Computed values

* GaAl2N3 [Cm]: Boltzmann equation in the hybrid HSE06 fractional contribution of the wave-like channel to κ_ph at room temperature (BTE, HSE06 force constants) 0.10 %, κ_ph anisotropy ratio (max/min, 300 K, HSE06-BTE) 1.48, smallest principal value of the HSE06 BTE lattice thermal conductivity tensor at room temperature 104.60 W/mK, mean relative phonon linewidth at room temperature (BTE, HSE06) 0.27 %, average lattice thermal conductivity at room temperature from the Boltzmann transport equation (HSE06) 129.22 W/mK, average lattice thermal conductivity at room temperature for a grain size of 20 nm (HSE06) 14.5 W/mK
* TiSiO4 [Cmmm, No. 65]: Boltzmann equation in the hybrid HSE06 fractional contribution of the wave-like channel to κ_ph at room temperature (BTE, HSE06 force constants) 2.01 %, maximum-to-minimum directional phonon thermal conductivity ratio at room temperature from HSE06 1.83, smallest eigenvalue of the HSE06 κ_l tensor at room temperature 19.44 W/mK, mean phonon Γ/ω (HSE06, 300 K) 1.9 %, average lattice thermal conductivity at room temperature from the Boltzmann transport equation (HSE06) 26.05 W/mK